DFT results

rev-vdW-DF2 run on cyclic surface species cyclo[CH2CH2CH2CH2CH2] on the mixed aluminum/ruthenium-terminated RuAl(110) face finished: longest C–C bond in the adsorbed species = 1.56 Å